According to PET-OMat-S (machine-learned potential), phosphorus-site chlorine in cubic Pa3P4 [I-43d] (1-in-16 replacement) has a substitutional energy of 0.18 eV. According to SevenNet-l3i5 (machine-learned potential), tetragonal AgZn2AlSe4 [I-42m] has a V/N of 24.5 Å³ per atom. At the LDA level, a neutral Sb vacancy (site 4 of 5) in InSb5Te9 [P3m1] (45-atom cell) shows a calculated energy of the lowest unoccupied state relative to the highest occupied state of 0.000 eV. According to r2SCAN, a neutral P vacancy in Ti6BP2 [P-62m] (27-atom cell) has an average displacement of first-nearest-neighbor atoms away from the defect site of 0.023 Å and a largest host-atom relaxation distance of 0.091 Å. At the PBEsol level, Sr2CrNbO6 [C2/m] (remark: not the ground state) shows a largest single-site spin moment (m_max) of 2.342 Bohr magnetons. At the mBJ level, beta-BeO shows a threshold energy for strong absorption (10 per micrometer) of 10.07 eV, a reflectance (589 nm) of 4.959 %, a n at 589 nm of 1.573, an optical extinction coefficient at a wavelength of 589 nm of 0.000, a n at 193 nm of 1.655 and an optical extinction coefficient at a wavelength of 193 nm of 0.000. Experiment gives BeO (bromellite (wurtzite type), P63mc) a refractive index of 1.719 (at 589 nm). According to optB86b-vdW, alpha-FeSi2 has an electronic DOS in a window of about ±0.4 eV centered on the Fermi energy of 0.414 states/eV per atom. At the r2SCAN+D3(BJ) level, trigonal Bi2Te [P-3m1] shows a calculated energy of the lowest unoccupied state relative to the highest occupied state of 0.000 eV. According to EAM (force field), Fe3Co8Ni2 [C2/m] has a bulk modulus B0 of 163 GPa. At the PBEsol level, palladium-site gold (12-fold site) in orthorhombic Pd7SnP2 [Fmmm] (1-in-21 replacement) shows a substitutional energy of 0.86 eV. At the vdW-DF-C09 level, the (010) surface of Zr4ZnIn [C2/m] (7.8 Å film) shows an electronic DOS in a window of about ±0.2 eV centered on the Fermi energy of 0.947 states/eV per atom. At the SCAN level, germanium-site gallium in hexagonal Ni2Ge [P6_3/mmc] (1-in-12 replacement) shows an electronic DOS in a window of about ±0.4 eV centered on the Fermi energy of 0.557 states/eV per atom.